DFT results

We ran DFT (r2SCAN) on the Σ65 (740)[001] symmetric tilt grain boundary in fcc Ir and found that its smallest distance between two Ir atoms is 2.43 angstrom.